Simulation summary

Within DFT-r2SCAN, La₆IrO₁₂ (R-3, #148) is found to have a D_calc of 6.64 g/cc, a formation energy ΔE_cp relative to the most competing phases of -12 meV/atom and an energy of cohesion of 6.54 eV atom⁻¹.
La₂CuAu₂ (C2/m, #12) was studied in DFT-r2SCAN, where its D_calc equals 9.88 g/cc, its formation energy ΔE_cp relative to the most competing phases equals 29 meV/atom, its energy of cohesion equals 4.41 eV atom⁻¹ and its DOS at the Fermi level equals 0.76 per eV per atom.
Within r2SCAN+rVV10, beta-white elemental phosphorus is found to have a D_calc of 1.97 g/cc, a formation energy ΔE_cp relative to the most competing phases of 173 meV/atom and an energy of cohesion of 3.38 eV atom⁻¹. In the lab, it shows a density of 1.88 g/cm³ (β white, low-temperature phase, actual measurement temperature unclear). In the lab, P (white, I-43m) shows a cohesive energy of 314.64 kJ/mol, or 3.261 eV per atom (298 K).
Within DFT-r2SCAN, ZrNi₃Ge₂ (Pnma, #62) is found to have a D_calc of 8.16 g/cc, a formation energy ΔE_cp relative to the most competing phases of 131 meV/atom, an energy of cohesion of 5.00 eV atom⁻¹ and a DOS at the Fermi level of 0.49 per eV per atom.
Within DFT-r2SCAN, Dy3Ni7Be2 (R-3m) is found to have a D_calc of 9.42 g/cc, a formation energy ΔE_cp relative to the most competing phases of -5 meV/atom and a DOS at the Fermi level of 0.41 per eV per atom.
Within DFT-r2SCAN, AlGe (P-1, #2) is found to have a D_calc of 3.91 g/cc, a formation energy ΔE_cp relative to the most competing phases of 51 meV/atom, an energy of cohesion of 3.68 eV atom⁻¹ and a DOS at the Fermi level of 0.02 per eV per atom.
Within r2SCAN+rVV10, Y₂SiTe (I4₁/amd, #141) is found to have a D_calc of 5.09 g/cc, a formation energy ΔE_cp relative to the most competing phases of 65 meV/atom, an energy of cohesion of 5.26 eV atom⁻¹ and a DOS at the Fermi level of 0.13 per eV per atom.
Within DFT-r2SCAN, RbAgHfSe3 (Cmcm) is found to have a D_calc of 6.32 g/cc, a formation energy ΔE_cp relative to the most competing phases of 52 meV/atom and an energy of cohesion of 4.13 eV atom⁻¹.